First-principles data

Within r²SCAN, WIr4 (space group R-3m, rhombohedral) is found to have a net magnetic moment of 0.00 μB/atom.

Dy4Se7 (space group Pc, monoclinic) was studied in r²SCAN (remark: 4f moments left out), where its net magnetic moment equals 0.00 μB/atom.

Within r²SCAN, Ca3Sn (space group Pm-3m) is found to have a net magnetic moment of 0.00 μB/atom.

Ca3Fe4V6O24 (space group P-1, triclinic) was studied in r2SCAN+U, where its net magnetic moment equals 0.00 μB/atom.

BiAl31N32 (space group P-43m, cubic) was studied in r²SCAN, where its net magnetic moment equals 0.00 μB/atom.

Ba2Zr6BCl17 (space group I4/m, tetragonal) was studied in r2SCAN+rVV10, where its net magnetic moment equals 0.00 μB/atom.

Within r2SCAN+rVV10, RbAuSnSe3 (space group P4cc, tetragonal) is found to have a net magnetic moment of 0.00 μB/atom.

Y4Ti3O12 (space group R-3) was studied in r²SCAN, where its net magnetic moment equals 0.00 μB/atom.

LiAg3In (space group P21/m, monoclinic) was studied in r²SCAN, where its net magnetic moment equals 0.00 μB/atom.

Er3Pd4Al4 (space group Immm, orthorhombic) was studied in r²SCAN (remark: 4f moments left out), where its net magnetic moment equals 0.00 μB/atom.

La3LuCu28O48 (space group Fm-3, cubic) was studied in r2SCAN+U, where its net magnetic moment equals 0.00 μB/atom.

Within r2SCAN+U, Ba3FeSbO7 (space group I4mm, tetragonal) is found to have a net magnetic moment of 0.00 μB/atom.

Ac2InTe (space group Fm-3m) was studied in r2SCAN+rVV10, where its net magnetic moment equals 0.00 μB/atom.

Within r²SCAN, YCu5Sn (space group Pnma) is found to have a net magnetic moment of 0.00 μB/atom.

Within r²SCAN, Hf5Zr3N2 (space group Ibam, orthorhombic) (remark: the magnetic order is undecided) is found to have a net magnetic moment of 0.04 μB/atom.

Within r²SCAN, MnFe4 (space group Fmmm, orthorhombic) is found to have a net magnetic moment of 0.00 μB/atom.

Within r2SCAN+rVV10, BaSrLuBiO6 (space group Pc, monoclinic) is found to have a net magnetic moment of 0.00 μB/atom.

SrRh2Al3 (space group P6/mmm, hexagonal) was studied in r²SCAN, where its net magnetic moment equals 0.00 μB/atom.

Ca5Co3Si4O16 (space group P-1, triclinic) was studied in r2SCAN+U (remark: the magnetic order is undecided), where its net magnetic moment equals 0.32 μB/atom.

Within r²SCAN, Hf5ZrN3 (space group C2/m, monoclinic) is found to have a net magnetic moment of 0.00 μB/atom.

Within r²SCAN, KGaSb4 (space group Pnma) is found to have a net magnetic moment of 0.00 μB/atom.

Within r2SCAN+rVV10, Au8Sn3 (space group C2/m, monoclinic) is found to have a net magnetic moment of 0.00 μB/atom.

Within r²SCAN, Ca4AuCd3 (space group P4/mmm, tetragonal) is found to have a net magnetic moment of 0.00 μB/atom.

KCuHfS3 (space group Cmcm) was studied in HSE06, where its net magnetic moment equals 0.00 μB/atom.